Fe in Im-3m, in tension along [110], other stresses relaxed | DFT-PBEsol | Young's modulus (at small strain): 291 GPa
CaO in Fm-3m, [111] tensile deformation with full transverse and shear relaxation | DFT-r2SCAN | Young's modulus (at small strain): 194 GPa
ZrSi2 in Cmcm, C49 phase (c < a < b setting), uniaxial tension along [001], lateral stresses relaxed | DFT-r2SCAN | Young's modulus (at small strain): 257 GPa
ZnTe in F-43m, [110] tensile deformation with full transverse and shear relaxation | DFT-r2SCAN | Young's modulus (at small strain): 68 GPa